Calculated properties

Na2ZnGeS3Te (Cm), on the lattice of Ag2ZnGeS3Te
functional: HSE06 hybrid DFT
calculated band gap: 1.94 eV

Ga₅P₄Sb (No. 44)
functional: PBEsol+D3
calculated band gap: 0.68 eV

B2NP (Pmn21), -2.25% uniaxial strain along [010]
functional: AM05
calculated band gap: 0.49 eV

PtAu (No. 123), 1/1 superlattice
functional: HSEsol
calculated band gap: 0.00 eV
experiment: Au0.5Pt0.5 (alloy): band gap = 0 eV (metallic, no gap)

Tl₂PtBr₅Cl (No. 107)
functional: DD-r²SCANH
calculated band gap: 2.69 eV

Fr₂MnI₂Cl₄ (No. 139), under biaxial strain of +0.5% in the (001) plane
functional: DFT (PBEsol)
remark: doubtful: the gap is so narrow that the bands may be crossed or inverted
calculated band gap: 0.09 eV

LuAl (Pm-3m), -0.8% uniaxial strain along [001]
functional: HSE06 hybrid DFT
calculated band gap: 0.00 eV

InGa5As6 (Pmm2)
functional: HSE06 hybrid DFT
calculated band gap: 1.08 eV

In₄Co (No. 87), keeping the Mg₄Co lattice
functional: HSE06 hybrid DFT
calculated band gap: 0.00 eV

KAg₂Cu₃P₂ (No. 166)
functional: DFT (PBEsol)
calculated band gap: 0.00 eV

TiPtCu2 (Cmcm)
functional: HSE06 hybrid DFT
calculated band gap: 0.00 eV

CuPt-ordered GaAlAs₂
functional: GW (G0W0@HSE06)
calculated band gap: 2.13 eV

CaPbMo₂O₈ (No. 82)
functional: GW (G0W0@r²SCAN)
calculated band gap: 4.78 eV

HfTiSe₂Te₂ (No. 10), [010] axis strained uniaxially by -1%
functional: rVV10
calculated band gap: 0.00 eV

YCuMo₂O₈ (No. 2)
functional: HSE06 hybrid DFT
calculated band gap: 2.07 eV

rhombohedral KNbO3 (R3m)
functional: evGW0@r²SCAN
calculated band gap: 3.97 eV